First-principles data

formula & space group & method & remark & computed band gap [eV] \\
\hline
Bi3TbS6 & P2_1/m, monoclinic & HSE06 & 4f levels left out & 1.79 \\
La4Sb2O & I4/mmm & r²SCAN+rVV10 & - & 0.00 \\